Simulation summary

Crystal	Symmetry	System	Theory	Remark	Result	expt.
SnVS3Se	P3m1	-	PBE+rVV10L	-	calculated Eg 0.00 eV	-
In8P5As3	Pm	-	PBE	-	formation enthalpy -0.22 eV atom⁻¹	-
Hg3S2Se	P-3m1	cell parameters taken from Pb3S2Se	MS2	-	density of states N(E) averaged over approximately EF ± 0.2 eV 0.517 states/eV per atom	-
NbTa5	Pmmm	cell parameters taken from Zr5Nb	PBE	-	density of states N(E) averaged over approximately EF ± 0.2 eV 1.602 states/eV per atom	-
MnSbO3	C2/c	spins alternating (100) planes	PBEsol+U	doubtful: it includes the strain energy of another functional's geometry	total energy relative to the ferromagnetically initialized calculation 78.18 meV per Mn atom	-
AuTe2I	Pmma	[010] axis strained by -2.4%, remaining dimensions unchanged	SCAN	doubtful	density of states N(E) averaged over approximately EF ± 0.2 eV 0.067 states/eV per atom	-
ordered TiGa0.5Al0.5	Cmmm	uniaxial strain ε = +1.5% along [010]	r²SCAN	-	density of states N(E) averaged over approximately EF ± 0.2 eV 0.727 states/eV per atom; ⟨vF⟩ 3.702 10⁵ m/s; strain energy per atom 1.351 meV per atom; longitudinal stress in uniaxial tension (+) or compression (−) 2.176 GPa	-
IrSi	Pm-3m	-	PBE	-	density 13.49 g/cc; nearest-neighbor distance averaged over all atoms 2.602 angstrom; lattice parameter a 3.004 angstrom; average distance from the Si site to its 8 nearest neighbors 2.602 angstrom	IrSi (MnP type, Pnma): density 13.067 g/cm³ (X-ray density)
GaRu3	P63/mmc	-	LAK	doubtful: it includes the strain energy of another functional's geometry	formation enthalpy -0.04 eV atom⁻¹	-
Ga2InSb2As	P3m1	(11-20) in-plane biaxial strain of -0.5%	MACE-MPA-0 (machine-learned potential)	-	mean atomic volume 29.8 A^3/atom	-
Zn3P2	P-3m1	-	r²SCAN	-	density 5.173 g/cc; nearest-neighbor distance averaged over all atoms 2.460 angstrom; lattice parameter a 3.868 angstrom; lattice constant c 6.393 angstrom; average Zn-site bond length (first coordination sphere) 2.541 angstrom	Zn3P2 (P42/nmc): density 4.55 g/cm³ (288 to 298 K)
Hf3TiO8	P-4m2	-	PBE0	-	calculated Eg 4.48 eV	-
C	-	freestanding sheet, uniaxial strain εyy = +0.75%, y in-plane and ⊥ shortest lattice vector	PET-MAD-S 1.6 (machine-learned potential)	-	strain energy per atom 1.313 meV per atom; in-plane uniaxial stress (+ tensile, − compressive) 2.161 N/m	-
TiO2	P6422	-	GFN1-xTB (tight binding)	-	calculated Eg (direct) 3.198 eV	TiO2 (anatase, I41/amd): smallest direct gap 3.5 eV
Zr2Ag	I4/mmm	-	PBE	-	lowest zone-center optical phonon frequency (negative if imaginary) 113.3 1/cm	-
ordered FeGa0.5Al0.5	P4/mmm	-	PBE	without LO-TO splitting	highest optical phonon frequency at Γ 313 1/cm	-